InGaZnO4 (amorphous), O atom (bonded to 1 In and 3 Zn at 1.87 to 2.18 Å), defect-free, quenched sample 4 / HSE06 on r2SCAN geometries (remark: such values missed their lab check; a learned potential made the glass; the sign means little, as η is near 1) / quadrupole coupling C_Q of ¹⁷O -2.44 MHz